DFT results

Calculations on orthorhombic InLiTe (Pnma) with PET-OMat-S (machine-learned potential) (remark: without LO-TO splitting) yield a highest zone-center phonon of 277 cm⁻¹.

Calculations on orthorhombic PdNiGe2 (Pmc2_1) (-4.5% biaxial strain in the (001) plane) with r2SCAN meta-GGA yield a volume of 14 Å³ per atom.

Calculations on PbSnPAs (R3m) with PBE+D3(BJ) yield a lowest optical phonon at the zone centre (negative if imaginary) of 32.03 cm⁻¹.

Calculations on orthorhombic K2MnO3 (Cmcm) with r2SCAN meta-GGA yield a largest spin moment on one atom of 2.720 μB.